Calculated properties

At the r2SCAN level, an O atom (bonded to 2 In and 2 Zn; 2.94 Å from the defect) at interstitial H (charge -1; as a hydroxyl; nearest metals Ga at 2.4 Å, Zn at 2.5 Å, Zn at 2.6 Å, In at 2.7 Å and In at 2.8 Å) in InGaZnO₄ (amorphous, quench rate = 3 K/ps) (remark: such values missed their lab check; a learned potential made the glass; metals trap two of the electrons, and in HSE06 such forms are almost never as stable as charge +1; includes a lasting rearrangement of the glass) shows a quadrupole coupling C_Q of ¹⁷O of -1.50 MHz and a field-gradient asymmetry η of 0.15.